DFT results

Compound & Symmetry & System & Method & Result \\
\hline
YZr4N4 & C2/m & (31-2) surface & the study of adsorption in HSE06+D4 (starting from r²SCAN's structures) & adsorption energy of O by HSE06+D4 -2.914 eV \\
Al$_8$BiAs$_7$(110) surface & F$\bar{4}$3m & - & the study of adsorption in HSE06+D4 (starting from r²SCAN's structures) & adsorption energy of O by HSE06+D4 -0.35 eV; adsorption energy of S by HSE06+D4 -0.53 eV; adsorption energy of O less that of S by HSE06+D4 0.176 eV \\
rock-salt thorium mononitride(100) surface & Fm$\bar{3}$m & - & the study of adsorption in HSE06+D4 (starting from r²SCAN's structures) & adsorption energy of O by HSE06+D4 -1.48 eV \\
LaB2C & R-3m & (0001) surface & the study of adsorption in HSE06+D4 (starting from r²SCAN's structures) & adsorption energy of O by HSE06+D4 -1.83 eV \\
ordered ZnTe$_{0.5}$S$_{0.5}$(010) surface & Cm & - & the study of adsorption in HSE06+D4 (starting from r²SCAN+rVV10's structures) & adsorption energy of O by HSE06+D4 2.00 eV; adsorption energy of S by HSE06+D4 0.44 eV; adsorption energy of O less that of S by HSE06+D4 1.565 eV \\
Sc$_2$TlP(10$\bar{1}$4) surface & R$\bar{3}$m & - & the study of adsorption in HSE06+D4 (starting from r²SCAN's structures) & adsorption energy of O by HSE06+D4 -1.53 eV; adsorption energy of S by HSE06+D4 -2.19 eV; adsorption energy of O less that of S by HSE06+D4 0.66 eV \\
Ta$_4$AlC$_3$ MAX phase(10$\bar{1}$0) surface & - & - & the study of adsorption in HSE06+D4 (starting from r²SCAN's structures) & adsorption energy of O by HSE06+D4 -2.05 eV \\
La$_3$Au$_4$(14$\bar{5}$0) surface & R$\bar{3}$ & - & the study of adsorption in HSE06+D4 (starting from r²SCAN's structures) & adsorption energy of O by HSE06+D4 -2.31 eV \\
Y$_3$Ni$_6$Ga$_2$(110) surface & Im$\bar{3}$m & - & the study of adsorption in HSE06+D4 (starting from r²SCAN's structures) & adsorption energy of O by HSE06+D4 -2.99 eV; adsorption energy of N by HSE06+D4 -2.33 eV; adsorption energy of N less that of O by HSE06+D4 0.67 eV \\
Sm3Ni6Ga2 & Im-3m & (110) surface & the study of adsorption in HSE06+D4 (starting from r²SCAN's structures) & adsorption energy of O by HSE06+D4 -2.69 eV; adsorption energy of N by HSE06+D4 -1.88 eV; adsorption energy of N less that of O by HSE06+D4 0.81 eV \\
CaGa2Se4 & Fddd & (112) surface & the study of adsorption in HSE06+D4 (starting from r²SCAN's structures) & adsorption energy of O by HSE06+D4 1.43 eV; adsorption energy of S by HSE06+D4 0.38 eV; adsorption energy of O less that of S by HSE06+D4 1.05 eV \\
titanium diarsenide(100) surface & Pnnm & - & the study of adsorption in HSE06+D4 (starting from r²SCAN's structures) & adsorption energy of O by HSE06+D4 -1.03 eV \\
Ga8As7N & F-43m & (110) surface & the study of adsorption in HSE06+D4 (starting from r²SCAN's structures) & adsorption energy of O by HSE06+D4 0.59 eV \\
Y$_2$Hf$_2$N$_3$(31$\bar{1}$) surface & C2/m & - & the study of adsorption in HSE06+D4 (starting from r²SCAN's structures) & adsorption energy of O by HSE06+D4 -2.90 eV \\
half-Heusler HfIrSb(110) surface & F$\bar{4}$3m & - & the study of adsorption in HSE06+D4 (starting from r²SCAN's structures) & adsorption energy of O by HSE06+D4 -1.14 eV; adsorption energy of C by HSE06+D4 3.34 eV; adsorption energy of C less that of O by HSE06+D4 4.47 eV \\
Zr5Ge3 & P63/mcm & (10-10) surface & the study of adsorption in HSE06+D4 (starting from r²SCAN's structures) & adsorption energy of O by HSE06+D4 -3.688 eV \\